Simulation summary

r2SCAN ΔSCF on r2SCAN+rVV10 geometries gives a surface Hf atom (bonded to 6 O, and to O of the adsorbate; 1.3 Å below the adsorbate-free surface's top heavy atom) beside intact adsorbed MeOH on bare m-HfO2(-111) surface (adsorbate coverage of 0.76 per nm²) (remark: its lab check passed, but had no case like this; its calibration, in a metal, may not carry over; less sure for a transition metal in a compound) a BE(Hf 4f7/2) relative to E_vac of the surface prior to adsorption (single-line experimental calibration) of 21.65 eV.
HSE06 ΔSCF on r2SCAN+rVV10 geometries gives a Hf atom (in C3H9HfO3; bonded to 3 O, and to 2 O of the surface) of the adsorbed product of the step O-H* + Hf(OMe)4 → O-Hf(OMe)3* + MeOH on α-cristobalite SiO2(101) with 4.9 single silanols per nm² (coverage 0.61 per nm²) (remark: its lab check passed, but had no case like this; its calibration, in a metal, may not carry over; the product may have lower forms; less sure for a transition metal in a compound) a BE(Hf 4f7/2) relative to E_vac of the surface prior to adsorption (single-line experimental calibration) of 22.27 eV.